Simulation summary

Electrons in the conduction band of CaP₂Zn₂ (space group #164) was studied in HSE06 + spin-orbit coupling, where its thermoelectric power (TEP) at 600 K with doping of 1e+18 per cubic centimetre equals -610 uV/K, its thermoelectric power (TEP) at 600 K with doping of 1e+19 per cubic centimetre equals -412 uV/K, its thermoelectric power (TEP) at 600 K with doping of 1e+20 per cubic centimetre equals -222 uV/K and its thermoelectric power (TEP) at 600 K with doping of 1e+21 per cubic centimetre equals -76 uV/K. Within HSE06 + spin-orbit coupling, holes in the valence band of CaO₄Sr (space group #5) is found to have a thermoelectric power (TEP) at 600 K with doping of 1e+18 per cubic centimetre of 714 uV/K, a thermoelectric power (TEP) at 600 K with doping of 1e+19 per cubic centimetre of 516 uV/K, a thermoelectric power (TEP) at 600 K with doping of 1e+20 per cubic centimetre of 324 uV/K and a thermoelectric power (TEP) at 600 K with doping of 1e+21 per cubic centimetre of 169 uV/K.